Calculations on a neutral oxygen interstitial (O_i) in Sn2 Sr1 Te3 (space group P-3m1) (supercell of 24 atoms) with M06-HF yield a computed maximum gap around the Fermi energy of 4.772 eV and a computed energy gap between occupied and unoccupied states of 4.772 eV.